crystal	symmetry	system	theory	result
perovskite magnesium metagermanate(001)	No. 62	thickness t = 9.9 Å	DFT-PBEsol	ionisation energy 6.81 eV
Mo2SSe2Te	P3m1	As substituting for Se (site 1 of 2), 1 in 8	PBE+D3(BJ)	ΔE_sub 1.30 eV
S1 Sb2 Se1 Te1	-	neutral Te vacancy (V_{Te}) (6-fold site) in a sheet, 20-atom supercell	DFT-PBEsol	thickness excluding van der Waals radii 7.411 Å; average outward breathing displacement of the defect's nearest neighbours -0.164 Å; largest displacement of a host atom 0.526 Å
MnFe2Ni	P4/mmm	-	MEAM (force field)	compression modulus 162 GPa